r²SCAN gives Si$_{\mathrm{N}}$ (site 4 of 5) in YSc$_{3}$InN$_{5}$ [R3m, #160] (1 in 15) a substitution energy of 6.57 eV.
SevenNet-l3i5 (machine-learned potential) predicts that Bi$_{\mathrm{Sn}}$ (site 2 of 2) in PbSn$_{2}$O$_{3}$ [P4/nmm, #129] (1 in 8) (remark: doubtful: it includes the strain energy of another functional's geometry) has a substitution energy of 0.80 eV.
r²SCAN predicts that P$_{\mathrm{N}}$ (next to 1 Cr and 5 Ti) in Ti$_{3}$CrN$_{4}$ [P4/mmm, #123] (1 in 16) has a substitution energy of 4.29 eV.
revPBE+D3(BJ) predicts that Se substituting for S (site 2 of 3) in Cu3BiS3 [P212121] (1 in 12) (remark: doubtful: it includes the strain energy of another functional's geometry) has a substitution energy of 0.46 eV.